We ran r²SCAN on S substituting for N in Ti2ZnN (space group P63/mmc) (1 in 8) and found that its density of states within about 0.4 eV of the Fermi energy is 0.523 states/eV per atom.
We ran r²SCAN on the Sc$_{4}$TiIr$_{5}$(110) surface (space group P4/mmm, no. 123) (4.4-Å-thick slab) (remark: doubtful) and found that its density of states within about 0.2 eV of the Fermi energy is 0.598 states/eV per atom.
When the InSb-IV(110) surface (space group Cmcm, no. 63) (4.3-Å-thick slab) is calculated with MS1 (remark: doubtful: it includes the strain energy of another functional's geometry), the surface energy is 0.45 J/m².
We ran r2SCAN+D3(BJ)-ATM on titanium substituting for zinc ($\mathrm{Ti_{Zn}}$) in ZnMoO$_{4}$ (space group P2/c, no. 13) (1 in every 4 substituted) and found that its M$_{tot}$ per cell is 2 μ_B and its maximum local spin moment is 0.481 μ_B.
We ran optPBE-vdW on ScPdCuNi3 (space group R3m) and found that its V/N is 13.3 Å³/atom.
When Ti$_{5}$Zn$_{4}$Al (space group P4/mmm, no. 123) is calculated with GGA-PBEsol, the density of states within about 0.4 eV of the Fermi energy is 0.966 states/eV per atom and the maximum local spin moment is 0.000 μ_B.
When the Sb$_{2}$Te$_{3}$(110) surface (space group Fdd2, no. 43) (9.5-Å-thick slab) is calculated with GGA-PBEsol, the computed lowest direct bandgap is 0.761 eV.
When aluminum substituting for copper ($\mathrm{Al_{Cu}}$) in CuBC$_{4}$N$_{4}$ (space group P-43m, no. 215) (1 in every 4 substituted) is calculated with r²SCAN, the M$_{tot}$ per cell is 2 μ_B and the maximum local spin moment is 0.094 μ_B.